First-principles data

Calculations on a sheet of MoW3S2Se6 (-1% biaxial strain in its plane) with r²SCAN+rVV10 yield a me* of 0.54 m_e.

Calculations on orthorhombic Al3 As2 Ga1 Sb2 [Fmm2] (-0.8% biaxial strain parallel to (001)) with GGA-PBE (remark: doubtful) yield a me* of 0.07 m_e.

With GGA-PBEsol, we obtain for α-disodium disulfide (uniaxially strained by +1% along [112̄0]) a me* of 0.35 m_e.

With LDA, we obtain for tetragonal ZnCr₂O₄ (zinc chromite) [I4₁/amd] (remark: doubtful) a me* of 0.92 m_e.

Calculations on Zn2SnGeO6 [R3] (+3% uniaxial strain along [0001], other dimensions held) with PBEsol+D3(BJ) yield a me* of 0.19 m_e.

With PBE+D3(BJ), we obtain for MoSeS [P-6m2] (-0.75% biaxial strain in the (0001) plane) a me* of 0.62 m_e.

With mBJ, we obtain for tetragonal Ca1 Ge1 H2 O4 [I4̄2d] a me* of 0.57 m_e.

Calculations on rhombohedral Ga1 In1 O3 [R3̄] (uniaxially strained by -0.8% along [11̄00]) with GGA-PBEsol yield a me* of 0.17 m_e.

With mBJ, we obtain for trigonal Hg1 S4 Zn3 [P3m1] (+1.5% biaxial strain parallel to (0001)) a me* of 0.27 m_e.

With LDA, we obtain for monoclinic Ga1 O3 Sc1 [C2/m] a me* of 1.11 m_e.

With GGA-PBE, we obtain for monoclinic O6 Si2 Ti1 [C2] (remark: doubtful) a me* of 5.05 m_e.

Calculations on tetragonal Cu1 Mn1 Rb1 S2 [I4̄m2] (+1% biaxial strain parallel to (100)) with GGA-PBEsol yield a me* of 0.87 m_e.

With AM05, we obtain for cubic barium zirconium oxide [Pm3̄m] (+1.5% biaxial strain parallel to (001)) a me* of 0.48 m_e.

Calculations on an atomically thin sheet of Hf1 Se4 Zr1 (strained +2% along both in-plane axes) with rSCAN (remark: doubtful) yield a me* of 0.37 m_e.

Calculations on CsCdI2Br [Fmmm] with LDA yield a me* of 0.39 m_e.

With r²SCAN, we obtain for tetragonal Al3 As2 Sb1 [I4̄m2] (remark: doubtful) a me* of 0.34 m_e.

Calculations on orthorhombic Cd2 F6 Zn1 [Immm] with GGA-PBE yield a me* of 0.38 m_e.

Calculations on rhombohedral Cl3 Cs2 Ge1 I3 [R3m] with GGA-PBEsol (remark: doubtful: the gap is so narrow that the bands may be inverted) yield a me* of 0.18 m_e.

Calculations on monoclinic Ba2 La1 Nb1 O6 [C2/m] (-2.4% biaxial strain parallel to (010)) with r²SCAN (remark: doubtful) yield a me* of 0.82 m_e.

With r²SCAN, we obtain for GaAlP2 [R3m] (at 6 GPa) (remark: doubtful: the k-points may have missed a band edge, or a crossing of bands) a me* of 0.38 m_e.

With GGA-PBE, we obtain for rutile tin(IV) oxide [P4₂/mnm] (-1% biaxial strain parallel to (001)) a me* of 0.17 m_e. Experiment gives unstrained SnO2 (P42/mnm) an electron mass of 0.3 m_e (density-of-states).

With GGA-PBE, we obtain for orthorhombic Cl3 Cs1 Cu2 [Cmcm] (+3% biaxial strain parallel to (001)) a me* of 0.43 m_e.

With r²SCAN+D3(BJ)-ATM, we obtain for orthorhombic Hg1 I1 P1 Sr1 [Pmm2] a me* of 0.30 m_e.

Calculations on monoclinic Ge3 N8 Si1 Sn2 [Pm] (uniaxially strained by +2% along [100]) with PBEsol+D3(BJ) yield a me* of 0.23 m_e.

With WC, we obtain for LiInO2 [I41/amd] (+3% biaxial strain in the (001) plane) a me* of 0.31 m_e.

Calculations on orthorhombic Ba2 O9 Sr1 Ti3 [Amm2] with GGA-PBEsol yield a me* of 0.63 m_e.

With LDA, we obtain for rhombohedral Al1 Ga1 O3 [R3̄] (-1.5% biaxial strain parallel to (0001)) a me* of 0.34 m_e.

With GGA-PBEsol, we obtain for LaLuAl2O6 [Imm2] (-1.5% biaxial strain in the (100) plane) a me* of 0.80 m_e.

With LDA+U, we obtain for sulvanite-type copper tantalum selenide (uniaxially strained by +2.4% along [111]) a me* of 0.97 m_e.

Calculations on cubic Br3 Pb1 Tl1 [Pm3̄m] with GGA-PBE yield a me* of 0.22 m_e.

With GGA-PBE, we obtain for rutile-type vanadium difluoride (-0.5% biaxial strain parallel to (001)) a me* of 0.58 m_e.

With rSCAN, we obtain for rhombohedral O4 Ti1 Zr1 [R3̄m] (remark: doubtful) a me* of 2.22 m_e.